DFT results

crystal; space group; case; method; theoretical energy band gap [eV]
tetragonal Pt2FeW; P4/mmm; (110) facet, 5.8 Å slab; HSE06; 0.00
hexagonal In3AgIr2Y3; P-62m; (10-10) facet, 13.1 Å slab; r2SCAN; 0.00
ZnCoFe; -; (110)-oriented film, around 10 Å in thickness; HSE06; 0.00
rhombohedral Al4GaN2As3; R3m; -; HSE06; 0.00
NiSn3; P63/m; (0001) surface, 7.9 Å film; r2SCAN; 0.00
monoclinic HgCd2ZnMg2Te6; Cm; -; evGW0@r2SCAN; 2.04
tetragonal PtRu3GeSi3; P4mm; (110) facet, 4.2 Å slab; PBEsol; 0.00
RhMnTiGe; -; (110)-oriented film, roughly 13 Å in thickness, outermost Ge sites occupied by Pb; HSE06; 0.00
cubic Zr2PbBaO6; Fm-3m; -; HSE06; 4.29
InPt2Ti2; -; (100)-oriented film, slab thickness of about 7 Å, indexed in the ordered cell, Pt atoms nearest the surface replaced with Au; HSEsol; 0.00
YCo2In; Pmma; (001) surface, 21.2 Å film; HISS; 0.00
hexagonal ScSe; P-6m2; (11-20) facet, 12.6 Å slab; PBEsol; 0.00
ZnCd2Se3; -; (110)-oriented film, film thickness ca. 8 Å, Miller–Bravais indices {21-30} in the hexagonal parent, S substitution at the outermost Se positions; HSE12; 3.04
tetragonal Al2SiTe; I-42d; (110) facet, 10.5 Å slab; HSE06; 1.00
tetragonal Ta2ZrSi2; P4/mbm; -; SOGGA; 0.00
AlTaTi; -; (10-10)-oriented film, roughly 8 Å in thickness, outermost Al sites occupied by Cd; mBEEF; 0.00